Calculated properties

PBEsol gives Au_Cd in trigonal ordered Cd₀.₅Hg₀.₅Se [P3m1] (1 in every 9 substituted) a cell parameter a of 4.311 angstrom, a lattice parameter c of 7.073 angstrom, an average nearest-neighbor distance at the 4-coordinate dopant site of 2.558 angstrom and a per-atom volume change ΔV/V0 of -0.762 %.
PBEsol gives cubic YTaW₄ [F-43m] a cell parameter a of 7.584 angstrom.
When Co (Fm-3m) is measured, a = 3.544 Å (β, fcc, 298 K) and the density is 8.8 g/cm³ (fcc, 298 K). LDA predicts that fcc cobalt metal has a cell parameter a of 3.427 angstrom, a crystal density of 9.729 g/cm³, a mean nearest-neighbour distance of 2.423 angstrom and an average distance from Co to its 12 nearest neighbors of 2.423 angstrom.
PBE gives rhombohedral MoSiC₂ [R3m] a cell parameter a of 3.115 angstrom and a lattice parameter c of 16.76 angstrom.